GGA-PBE gives a (11-20)-oriented trigonal Al<sub>2</sub>As<sub>2</sub>GaSb surface (P3m1) (4.2 Å thick layer) a mean distance to the nearest neighbour of 2.467 Å, a distance between the film's outermost nuclei of 2.992 Å and a shortest distance between two atoms of 2.422 Å.